DFT results

Formula & Symmetry & Method & Fröhlich coupling constant α$_{h}$ & Fröhlich coupling constant α$_{e}$ \\
\hline
ordered Hf$_{0.875}$Zr$_{0.125}$O$_{2}$ & No. 1 & r2SCAN & 3.3 & 3.6 \\
ordered Hg$_{0.5}$Zn$_{0.5}$Se & No. 31 & r2SCAN & 0.79 & 0.29 \\